Computed values

Co6 cluster adsorbed on clean RuAl(110), lowest heaped or upright form / DFT (PBEsol) / shortest Co-Co distance within the cluster: 2.23 Å / shortest distance to a surface Al atom: 2.34 Å / net Bader charge on the cluster: -0.87 e / net Hirshfeld spin moment on the cluster: 10.7 μB / adhesion energy against the free cluster frozen in this shape (positive if bound): 12.88 eV
Co_6 cluster on α-cristobalite SiO2(101) functionalized with Cl at 4.9 per nm², lowest heaped or upright form / r²SCAN+rVV10 / shortest Co-Co distance within the cluster: 2.23 Å / shortest distance to a surface Cl atom: 2.49 Å / net Bader charge on the cluster: 0.07 e / net Hirshfeld spin moment on the cluster: 13.9 μB / adhesion energy against the free cluster frozen in this shape (positive if bound): 0.85 eV
Co_5 cluster on the clean α-MoO3(010) surface, lowest heaped or upright form / r²SCAN+rVV10 (remark: may include a change of the surface itself; an atom lies within the surface) / shortest Co-Co distance within the cluster: 2.35 Å / shortest distance to a surface O atom: 1.82 Å / net Bader charge on the cluster: 4.29 e / net Hirshfeld spin moment on the cluster: 8.5 μB / adhesion energy against the free cluster frozen in this shape (positive if bound): 12.03 eV